Computed values

alpha-NbPd3 by r2SCAN+rVV10 -> ΔHf -0.45 eV per atom
Hf3GeO8 in P2/c by r²SCAN -> ΔHf -3.28 eV per atom
AlIBr4 in C2/m by rev-vdW-DF2 -> ΔHf -0.72 eV per atom
BiKO2 in C2/c by HSE -> ΔHf -1.32 eV per atom